Simulation summary

monoclinic HfO8Sn3 (space group C2/m) / PET-OMAD-S (machine-learned potential) / modulus of rigidity (Hill average): 73.54 GPa / VRH-averaged elastic modulus E: 195.6 GPa / Hill-averaged Poisson ratio: 0.330 / longitudinal wave velocity of the polycrystalline aggregate: 6.216 km/s / shear sound speed (polycrystalline): 3.133 km/s / elastic Debye temperature θD: 453.9 K
Zr3V3C2N4 (space group P3m1) / MACE-MPA-0 (machine-learned potential) / modulus of rigidity (Hill average): 121.0 GPa / VRH-averaged elastic modulus E: 311.5 GPa / single-crystal elastic constant C11: 388.0 GPa / single-crystal elastic constant C12: 156.6 GPa / single-crystal elastic constant C13: 178.4 GPa / single-crystal elastic constant C33: 390.5 GPa
HfTaW4 (space group Cmmm) / PET-OMAD-S (machine-learned potential) / modulus of rigidity (Hill average): 86.04 GPa / VRH-averaged elastic modulus E: 228.6 GPa / Hill-averaged Poisson ratio: 0.329 / longitudinal wave velocity of the polycrystalline aggregate: 4.311 km/s / shear sound speed (polycrystalline): 2.178 km/s / elastic Debye temperature θD: 284.4 K
cubic AlCuPtTi (space group F-43m) / PET-OMat-S (machine-learned potential) / modulus of rigidity (Hill average): 38.54 GPa / VRH-averaged elastic modulus E: 107.0 GPa / single-crystal elastic constant C11: 248.2 GPa / single-crystal elastic constant C12: 78.52 GPa / single-crystal elastic constant C13: 153.5 GPa / single-crystal elastic constant C33: 174.3 GPa
tetragonal Ge2Ni4PdPt3Si2 (space group I4mm) / MACE-MPA-0 (machine-learned potential) / modulus of rigidity (Hill average): 35.59 GPa / VRH-averaged elastic modulus E: 100.1 GPa / ω_max(Γ) of the simulation cell: 405.2 cm-1 / excess enthalpy over a mechanical mixture of P4mm Pt2Ni2GeSi and P4mm Pd2Ni2GeSi: -3.748 meV/atom / Hill-averaged Poisson ratio: 0.406 / longitudinal wave velocity of the polycrystalline aggregate: 4.396 km/s
tetragonal Al2SnTe (space group I-42d) / PET-OMAD-S (machine-learned potential) / modulus of rigidity (Hill average): 21.14 GPa / VRH-averaged elastic modulus E: 54.60 GPa / single-crystal elastic constant C11: 62.57 GPa / single-crystal elastic constant C12: 35.80 GPa / single-crystal elastic constant C13: 33.56 GPa / single-crystal elastic constant C33: 61.82 GPa
BaMnSnSb (space group Cmcm) / MACE-MPA-0 (machine-learned potential) / modulus of rigidity (Hill average): 14.90 GPa / VRH-averaged elastic modulus E: 39.65 GPa / Hill-averaged Poisson ratio: 0.330 / longitudinal wave velocity of the polycrystalline aggregate: 3.088 km/s / shear sound speed (polycrystalline): 1.554 km/s / elastic Debye temperature θD: 168.7 K
InB3N4 (space group P-43m) / PET-OMat-S (machine-learned potential) / modulus of rigidity (Hill average): 119.6 GPa / VRH-averaged elastic modulus E: 310.1 GPa / single-crystal elastic constant C11: 410.1 GPa / single-crystal elastic constant C12: 176.0 GPa / single-crystal elastic constant C44: 121.3 GPa / Hill-averaged Poisson ratio: 0.297